Computed values

r²SCAN+rVV10 gives orthorhombic Ag₂CaGeSe₄ in Pmn2₁ a field gradient Vzz (Ge) of 1.42 ×10²¹ V/m², a field gradient's asymmetry (Ge) of 0.86, a quadrupole coupling size (Ge) of 6.72 MHz and a highest NQR line (Ge) of 1.05 MHz.
r2SCAN gives Sc5TiIn6 in Immm a nearest neighbours (Sc–In) of 3.07 Å, a nearest neighbours (Sc–Ti) of 3.09 Å and a nearest neighbours (Ti–In) of 3.11 Å.
r²SCAN shifted to the HSE06 gap gives Na2Ti(BO3)2 in C2/m a refractive index at 589 nm (at 16° from c) of 1.78, a refractive index at 589 nm (along b) of 1.91 and a refractive index at 589 nm (at 12° from a) of 1.98.
r2SCAN gives Mg3Pt4Cu in P4/mmm an absorption of a small sphere in water (400 to 700 nm) of 18 μm²/μm³ and an absorption of a small sphere in water (700 to 1350 nm) of 5.8 μm²/μm³.
r²SCAN shifted to the HSE06 gap gives monoclinic Be₂Cs₂O₃ in P2₁/c a refractive index at long wavelengths of 1.62, an electronic permittivity of 2.62, a refractive index at 589 nm of 1.64, a birefringence at long wavelengths of 0.022, a birefringence at 589 nm of 0.025 and a Abbe number of 46.
r2SCAN predicts that orthorhombic SnAuAg₆ in Pmm2 has an interband ε2 (0.5 eV) of 81, an interband ε2 (0.75 eV) of 75, an interband ε2 (1 eV) of 45, an interband ε2 (1.25 eV) of 36, an interband ε2 (1.5 eV) of 26 and an interband ε2 (2 eV) of 11.
r²SCAN+U predicts that triclinic CoCuP₂O₇ in P1 has a distance to the next valence band of its spin of 0.02 eV.
r2SCAN predicts that tetragonal AuCu₂Zr₂ in P4/mbm has a colour CIELAB (L*) of 74, a colour CIELAB (a*) of 5, a colour CIELAB (b*) of 0.00 and a colour CIELAB (C*) of 5.
HSE06 predicts that cubic ordered ZnSe₀.₇₅S₀.₂₅ in P4̄3m has a calculated band gap of 2.59 eV.
r2SCAN predicts that monoclinic IrSc₂Ge₃ in Cm has an electrons per atom (filled shells, Sc 3d) of 1.9, a band centre from the Fermi level (filled shells, Sc 3d) of -2.12 eV, an electrons per atom (filled shells, Ir 5d) of 8.1, a band centre from the Fermi level (filled shells, Ir 5d) of -3.30 eV, an electrons per atom (filled shells, Ge 4s) of 1.4 and a band centre from the Fermi level (filled shells, Ge 4s) of -9.15 eV.
r²SCAN+rVV10 gives triclinic NbRb₂Se₃ in P1̄ a hole mass (at 4° from a) of 2.6 m_e, a hole mass (at 20° from [01−1]) of 9.1 m_e and a hole mass (at 11° from [1−1−1]) of 19 m_e.
r²SCAN+rVV10 predicts that monoclinic CuLa₃Se₆ in P2₁/m has a volume of 25.8 Å³ per atom.